Within r2SCAN with semicore states, a Zn atom (bonded to 5 O at 1.92 to 2.50 Å) in Ga-Zn-O in the amorphous phase (Ga:Zn at. ratio 1:5) (melt-quench model no. 7, without defects) (remark: such values missed their lab check; a learned potential made the glass) is found to have a ⁶⁷Zn quadrupole coupling C_Q (eQV_zz/h) of 22.2 MHz.
Within LAK on r2SCAN geometries, a Zn atom (bonded to 4 O; 2.35 Å from the defect) at interstitial H (charge -1; as a hydroxyl; nearest metals Zn at 2.4 Å, Zn at 2.4 Å, Zn at 2.4 Å, Zn at 2.6 Å and Zn at 2.7 Å) in In-Zn-O in the amorphous phase (In:Zn at. ratio 1:5) (remark: such values missed their lab check; a learned potential made the glass; metals trap two of the electrons, and in HSE06 such forms are almost never as stable as charge +1; includes a lasting rearrangement of the glass; the sign means little, as η is near 1) is found to have a ⁶⁷Zn quadrupole coupling C_Q (eQV_zz/h) of 21.9 MHz.
Within LAK on r2SCAN geometries, a Zn atom (bonded to 5 O at 2.03 to 2.12 Å) in amorphous In-Ga-Zn oxide (In:Ga:Zn = 2:3:1) (defect-free, quenched sample 3) (remark: such values missed their lab check; a learned potential made the glass) is found to have a ⁶⁷Zn quadrupole coupling C_Q (eQV_zz/h) of 19.2 MHz.
Within LAK on r2SCAN geometries, a Zn atom (bonded to 4 O at 1.91 to 2.04 Å) in In-Zn-O in the amorphous phase (In:Zn at. ratio 1:2) (melt-quench model no. 7, without defects) (remark: such values missed their lab check; a learned potential made the glass) is found to have a ⁶⁷Zn quadrupole coupling C_Q (eQV_zz/h) of -21.5 MHz.
Within r2SCAN with semicore states, a Zn atom (bonded to 4 O at 1.88 to 2.10 Å) in amorphous In-Ga-Zn-O (In:Ga:Zn = 1:3:6) (melt-quench model no. 6, without defects) (remark: such values missed their lab check; a learned potential made the glass) is found to have a ⁶⁷Zn quadrupole coupling C_Q (eQV_zz/h) of -26.0 MHz.
Within LAK on r2SCAN geometries, a Zn atom (bonded to 4 O; 2.35 Å from the defect) at an O vacancy with one H 3.9 Å away (charge -1; as H on metal; the missing O was bonded to 4 Zn; the metals nearest to the vacant site are Zn at 1.6 Å, Zn at 1.8 Å, Zn at 1.9 Å, Zn at 2.1 Å and Zn at 2.9 Å) in amorphous Ga-Zn oxide (Ga:Zn = 1:2) (remark: such values missed their lab check; a learned potential made the glass; it may ionize in a larger cell; metals trap two of the electrons, and in HSE06 such forms are almost never as stable as charge +1) is found to have a ⁶⁷Zn quadrupole coupling C_Q (eQV_zz/h) of 30.1 MHz.
A Zn atom (neighbours O at 1.95, 1.99 and 2.04 Å; H at 1.64 Å; nearest metal Zn at 2.84 Å; 1.64 Å from the defect) at interstitial H (charge -1; as H on metal; nearest metals Zn at 1.6 Å, Ga at 1.8 Å, Zn at 2.4 Å, Ga at 3.0 Å and Zn at 3.1 Å) in amorphous Ga-Zn oxide (Ga:Zn = 1:1) was studied in HSE06 on r2SCAN geometries (remark: such values missed their lab check; a learned potential made the glass; usually not the lowest form at this charge), where its ⁶⁷Zn quadrupole coupling C_Q (eQV_zz/h) equals 17.3 MHz and its η (EFG) equals 0.30.
Within LAK on r2SCAN geometries, a Zn atom (bonded to 4 O at 1.92 to 2.06 Å) in amorphous Ga-Zn oxide (Ga:Zn = 2:1) (defect-free, quenched sample 7) (remark: such values missed their lab check; a learned potential made the glass) is found to have a ⁶⁷Zn quadrupole coupling C_Q (eQV_zz/h) of 17.0 MHz.
A Zn atom (bonded to 5 O; 3.41 Å from the defect) at an O vacancy (charge 0; the missing O was bonded to 1 In, 1 Ga and 2 Zn; nearest metals Zn at 1.6 Å, Zn at 1.6 Å, In at 2.0 Å, Ga at 2.3 Å and Zn at 3.3 Å) in amorphous In-Ga-Zn-O (In:Ga:Zn = 2:1:3) was studied in r²SCAN (remark: such values missed their lab check; a learned potential made the glass), where its ⁶⁷Zn quadrupole coupling C_Q (eQV_zz/h) equals -20.5 MHz and its η (EFG) equals 0.82.
Within r2SCAN with semicore states, a Zn atom (bonded to 4 O at 1.92 to 2.08 Å) in amorphous In-Zn oxide (In:Zn = 5:1) (defect-free, quenched sample 7) (remark: such values missed their lab check; a learned potential made the glass; the sign means little, as η is near 1) is found to have a ⁶⁷Zn quadrupole coupling C_Q (eQV_zz/h) of 30.5 MHz.
A Zn atom (bonded to 4 O; 2.74 Å from the defect) at an O vacancy holding two H (charge 0; as two H on metals; the missing O was bonded to 2 In and 2 Zn; nearest metals Zn at 1.8 Å, In at 2.2 Å, In at 2.4 Å, Zn at 2.6 Å and Ga at 3.3 Å) in amorphous In-Ga-Zn-O (In:Ga:Zn = 1:1:2) was studied in LAK on r2SCAN geometries (remark: such values missed their lab check; a learned potential made the glass; the sign means little, as η is near 1), where its ⁶⁷Zn quadrupole coupling C_Q (eQV_zz/h) equals 23.5 MHz.
Within HSE06 on r2SCAN geometries, a Zn atom (neighbours O at 1.92, 1.93 and 1.94 Å; nearest metal In at 2.83 Å; 2.1 Å from the defect) at an O vacancy (charge +2; the missing O was bonded to 2 In and 2 Zn; nearest metals Zn at 2.1 Å, In at 2.4 Å, Zn at 2.5 Å, In at 2.7 Å and In at 3.2 Å) in In-Zn-O in the amorphous phase (In:Zn at. ratio 2:1) (remark: such values missed their lab check; a learned potential made the glass) is found to have a ⁶⁷Zn quadrupole coupling C_Q (eQV_zz/h) of 46.9 MHz and a η (EFG) of 0.26.